First-principles data

Lu$_{6}$WO$_{12}$ (space group R$\bar{3}$, no. 148) was studied in HSE06, on the structure from r2SCAN+rVV10, where its ε$_{∞}$ (HSE06) equals 4.08.
KBaGdWO$_{6}$ (space group F$\bar{4}$3m, no. 216) was studied in HSE06, on the structure from r2SCAN, where its ε$_{∞}$ (HSE06) equals 4.12.